Simulation summary

Q: What does rev-vdW-DF2//r2SCAN+rVV10 give for the reaction Al(OH)* + 2 F* → AlF2(OH)(g) at the added Al atom (originally bonded to 5 F) on α-AlF3(01-12) with one added AlF3 unit (1.92 nm² cell) (remark: not checked against measurements)?
A: The desorption energy of the etch product is 3.23 eV.

Q: What does HSE06-D3(BJ)//r2SCAN+rVV10 give for the reaction Zr(OCH3)4* → Zr(OCH3)4(g) at the added Zr atom (originally bonded to 6 F) on β-ZrF4(100) with one added ZrF4 unit (1.54 nm² cell) (remark: not checked against measurements)?
A: The desorption energy of the etch product is 3.03 eV.

Q: What does rev-vdW-DF2//r2SCAN+rVV10 give for the reaction Mg* + 2 F* → Mg vacancy + MgF2(g) at a top Mg atom (originally bonded to 3 O and 3 F) on fluorinated MgO(111), with 13.1 F per nm² (1.22 nm² cell) (remark: not checked against measurements)?
A: The desorption energy of the etch product is 6.29 eV.

Q: What does ωB97M-V//r2SCAN+rVV10 give for the reaction GaCl3(PEt3)* + 3 H* (on O) → Ga vacancy holding 3 H + GaCl3(PEt3)(g) at a top Ga atom (originally bonded to 3 O) on bare β-Ga2O3(010) (1.37 nm² cell) (remark: not checked against measurements; a state may be metastable; the surface is metastable, as it has a lower form)?
A: The desorption energy of the etch product is 3.23 eV.